{"formula": "tetragonal lead titanium oxide", "sg": "P4mm", "case": "+0.8% (001) biaxial strain", "xc": "PW91+SOC", "remark": "doubtful: it relaxed to a cell whose proportions differ from the given one's by over 8%", "energy relative to the unstrained cell [meV/atom]": 0.888, "mean in-plane stress, positive in tension [GPa]": 1.187}
{"formula": "BaAlGeH", "sg": "P3m1", "case": "uniaxial strain ∥ [0001]: +0.8%", "xc": "PBE", "energy relative to the unstrained cell [meV/atom]": 0.200, "uniaxial stress, positive in tension [GPa]": 0.434}
{"formula": "cubic aluminum arsenide", "case": "uniaxial strain ∥ [001]: +0.8%", "xc": "GFN1-xTB (tight binding)", "energy relative to the unstrained cell [meV/atom]": 0.187, "uniaxial stress, positive in tension [GPa]": 0.376}
{"formula": "B2 MgY", "sg": "Pm-3m", "case": "+2.4% uniaxial strain along [110]", "xc": "MEAM (force field)", "energy relative to the unstrained cell [meV/atom]": 2.805, "uniaxial stress, positive in tension [GPa]": 1.410}
{"formula": "3C-silicon carbide", "sg": "F-43m", "case": "uniaxial strain ∥ [111]: +3%", "xc": "CHGNet 0.3.0 (machine-learned potential)", "energy relative to the unstrained cell [meV/atom]": 6.379, "uniaxial stress, positive in tension [GPa]": 7.262}
{"formula": "Au", "sg": "Fm-3m", "case": "+1.5% biaxial strain in the (110) plane", "xc": "BLYP", "remark": "doubtful", "energy relative to the unstrained cell [meV/atom]": 2.071}
{"formula": "GaAl2N3", "sg": "I4/mmm", "case": "-2.25% (100) biaxial strain", "xc": "PBE", "energy relative to the unstrained cell [meV/atom]": 18.35, "mean in-plane stress, positive in tension [GPa]": -14.95}
{"formula": "half-Heusler TiNiSi", "case": "uniaxial strain ∥ [001]: -1.2%", "xc": "LDA", "energy relative to the unstrained cell [meV/atom]": 1.567}
{"formula": "WC-type molybdenum phosphide", "case": "uniaxial strain ∥ [11-20]: -0.5%", "xc": "PET-OMAD-S (machine-learned potential)", "energy relative to the unstrained cell [meV/atom]": 0.204, "uniaxial stress, positive in tension [GPa]": -1.006}
{"formula": "sodium telluride", "sg": "Fm-3m", "case": "uniaxial strain ∥ [110]: -0.8%", "xc": "PET-OMat-S (machine-learned potential)", "energy relative to the unstrained cell [meV/atom]": 0.149, "uniaxial stress, positive in tension [GPa]": -0.187}
{"formula": "diamond (carbon)", "case": "+0.8% (001) biaxial strain", "xc": "PET-OMAD-S (machine-learned potential)", "energy relative to the unstrained cell [meV/atom]": 2.277, "mean in-plane stress, positive in tension [GPa]": 8.168}
{"formula": "zincblende indium(III) phosphide", "sg": "F-43m", "case": "-1% (111) biaxial strain", "xc": "GFN1-xTB (tight binding)", "energy relative to the unstrained cell [meV/atom]": 2.027, "mean in-plane stress, positive in tension [GPa]": -1.238}
{"formula": "alpha-tin", "sg": "Fd-3m", "case": "-1% (001) biaxial strain", "xc": "PET-OMAD-S (machine-learned potential)", "energy relative to the unstrained cell [meV/atom]": 1.306, "mean in-plane stress, positive in tension [GPa]": -0.587}
{"formula": "zinc-blende GaAs", "sg": "F-43m", "case": "+3% uniaxial strain along [001]", "xc": "Tersoff (force field)", "energy relative to the unstrained cell [meV/atom]": 6.192, "uniaxial stress, positive in tension [GPa]": 2.977}
{"formula": "KF", "sg": "Fm-3m", "case": "+1% biaxial strain in the (001) plane", "xc": "PET-OMat-S (machine-learned potential)", "energy relative to the unstrained cell [meV/atom]": 0.812, "mean in-plane stress, positive in tension [GPa]": 0.632}
{"formula": "SiSn", "sg": "P-6m2", "case": "-2.4% biaxial strain in the (0001) plane, other dimensions held", "xc": "PBEsol", "energy relative to the unstrained cell [meV/atom]": 16.43, "mean in-plane stress, positive in tension [GPa]": -4.206}
{"formula": "NiSi3P4", "sg": "I-42m", "case": "+2% (001) biaxial strain", "xc": "PET-MAD-S 1.6+D3(BJ) (machine-learned potential)", "energy relative to the unstrained cell [meV/atom]": 5.329, "mean in-plane stress, positive in tension [GPa]": 2.445}
{"formula": "GaB2N2P", "sg": "I-4m2", "case": "+3.6% (001) biaxial strain", "xc": "MACE-MPA-0 (machine-learned potential)", "energy relative to the unstrained cell [meV/atom]": 13.05, "mean in-plane stress, positive in tension [GPa]": 6.294}
{"formula": "ordered Ge0.25Si0.75", "sg": "Fmm2", "case": "+2% [100] uniaxial strain, lateral dimensions fixed", "xc": "GFN1-xTB (tight binding)", "energy relative to the unstrained cell [meV/atom]": 4.084, "uniaxial stress, positive in tension [GPa]": 2.692}
{"formula": "perovskite potassium magnesium trifluoride", "sg": "Pm-3m", "case": "+1.6% (001) biaxial strain", "xc": "PBEsol", "energy relative to the unstrained cell [meV/atom]": 2.495, "mean in-plane stress, positive in tension [GPa]": 2.319}
{"formula": "ZnTe", "sg": "F-43m", "case": "+0.8% biaxial strain in the (001) plane", "xc": "revPBE", "energy relative to the unstrained cell [meV/atom]": 0.686, "mean in-plane stress, positive in tension [GPa]": 0.458}
{"formula": "fluorite-type strontium chloride", "case": "uniaxial strain ∥ [111]: -3%", "xc": "PBE+D3", "energy relative to the unstrained cell [meV/atom]": 2.379, "uniaxial stress, positive in tension [GPa]": -0.859}
{"formula": "body-centered cubic tungsten", "case": "+2% equibiaxial strain in (111), other strain components zero", "xc": "EAM (force field)", "energy relative to the unstrained cell [meV/atom]": 27.66, "mean in-plane stress, positive in tension [GPa]": 14.31}
{"formula": "V", "sg": "Im-3m", "case": "+1.5% biaxial strain in the (110) plane, other dimensions held", "xc": "MEAM (force field)", "energy relative to the unstrained cell [meV/atom]": 6.521, "mean in-plane stress, positive in tension [GPa]": 4.839}
{"formula": "tetragonal strontium dicarbide", "case": "uniaxial strain ∥ [110]: -1%", "xc": "PBE", "energy relative to the unstrained cell [meV/atom]": 0.609, "uniaxial stress, positive in tension [GPa]": -0.893}
{"formula": "GeSSe", "sg": "P3m1", "case": "uniaxial strain ∥ [0001]: -1.5%", "xc": "PET-OMat-S+D3(BJ) (machine-learned potential)", "energy relative to the unstrained cell [meV/atom]": 0.163, "uniaxial stress, positive in tension [GPa]": -0.317}
{"formula": "wurtzite ZnO", "sg": "P63mc", "case": "-1% uniaxial strain along [0001]", "xc": "PBEsol+D3", "energy relative to the unstrained cell [meV/atom]": 0.636, "uniaxial stress, positive in tension [GPa]": -1.646}
{"formula": "galena (lead sulphide)", "sg": "Fm-3m", "case": "+3% (001) biaxial strain", "xc": "PBE", "energy relative to the unstrained cell [meV/atom]": 18.23, "mean in-plane stress, positive in tension [GPa]": 3.371}
{"formula": "Sn2GeSi", "sg": "P-4m2", "case": "+1.2% biaxial strain in the (001) plane", "xc": "r²SCAN", "energy relative to the unstrained cell [meV/atom]": 2.391, "mean in-plane stress, positive in tension [GPa]": 1.200}
{"formula": "GaBPSb", "sg": "P3m1", "case": "-4.5% [0001] uniaxial strain, lateral dimensions fixed", "xc": "MACE-MPA-0 (machine-learned potential)", "energy relative to the unstrained cell [meV/atom]": 19.32, "uniaxial stress, positive in tension [GPa]": -7.118}
{"formula": "wurtzite ZnS", "sg": "P63mc", "case": "+1.6% biaxial strain in the (0001) plane, other dimensions held", "xc": "Stillinger-Weber (force field)", "energy relative to the unstrained cell [meV/atom]": 4.894, "mean in-plane stress, positive in tension [GPa]": 2.392}
{"formula": "antiperovskite Ca3NSb", "case": "-3% equibiaxial strain in (111), other strain components zero", "xc": "PET-OMAD-S (machine-learned potential)", "energy relative to the unstrained cell [meV/atom]": 20.67, "mean in-plane stress, positive in tension [GPa]": -5.351}